Relaxed structures from a DFT study of these cases:
- a (101) superlattice of rutile TiO2 and GeO2; 3 and 1 cation planes in turn, stress-free
- rutile GeO2; stress-free

They can include metastable forms, forms that only their symmetry keeps from distorting, and reference structures, such as a clean host or a free molecule. Many lattices were held, and may come from another functional. Learned potentials proposed many of the starting structures, and made any amorphous part.

A crystal, started in the rutile structure (GeTi3O8), relaxed in PBEsol with the lattice free:
{"group": "P2_1/c", "cell": {"a": 9.931, "b": 4.544, "c": 5.413, "beta": 95.54}, "sites": [["Ge", "2c", 0, 0, 0.5], ["O", "4e", 0.0729, 0.2011, 0.2299], ["O", "4e", 0.1688, 0.6879, 0.0197], ["O", "4e", 0.3255, 0.1959, 0.974], ["O", "4e", 0.4213, 0.6956, 0.7703], ["Ti", "2b", 0.5, 0, 0], ["Ti", "4e", 0.2456, 0.5019, 0.7233]]}

A crystal, started in the rutile structure (GeTi3O8), relaxed in r2SCAN+rVV10 with the lattice free:
{"group": "P2_1/c", "cell": {"a": 9.938, "b": 4.533, "c": 5.404, "beta": 95.75}, "sites": [["Ge", "2c", 0, 0, 0.5], ["O", "4e", 0.0721, 0.2022, 0.2303], ["O", "4e", 0.1682, 0.6878, 0.0212], ["O", "4e", 0.3249, 0.1958, 0.9744], ["O", "4e", 0.4214, 0.6955, 0.771], ["Ti", "2b", 0.5, 0, 0], ["Ti", "4e", 0.2452, 0.501, 0.7265]]}

A crystal, started in the rutile structure (GeTi3O8), relaxed in LDA with the lattice free:
{"group": "P2_1/c", "cell": {"a": 9.862, "b": 4.502, "c": 5.365, "beta": 95.64}, "sites": [["Ge", "2c", 0, 0, 0.5], ["O", "4e", 0.0725, 0.2018, 0.2292], ["O", "4e", 0.1689, 0.6881, 0.0198], ["O", "4e", 0.3256, 0.1971, 0.9736], ["O", "4e", 0.4213, 0.6962, 0.7706], ["Ti", "2b", 0.5, 0, 0], ["Ti", "4e", 0.2458, 0.5012, 0.7253]]}
